First-principles data

ScYAlN₃ [Cc, #9] by DFT-PBE → CBM effective mass 0.90 m_0
2H-tungsten telluride [P6₃/mmc, #194] by DFT-PBE → CBM effective mass 0.42 m_0
MgCd4Se5 [I-4m2] by PBE+D3(BJ) → CBM effective mass 0.10 m_0
CsTlClI [P4mm] by DFT-r2SCAN → CBM effective mass 0.39 m_0
MoTe4Br [P-1], sheet, 2 layers by DFT (LDA) → CBM effective mass 0.40 m_0
In₂AlGaSe₂Te₂ [Pm, #6] by PBE+D3(BJ) (remark: doubtful: the gap is so narrow that the bands may be inverted) → CBM effective mass 0.07 m_0
YSc₂InN₄ [I4̄m2, #119] by DFT-PBEsol → CBM effective mass 0.27 m_0
Sc3In2GaN6 [P3m1] by DFT (LDA) → CBM effective mass 0.27 m_0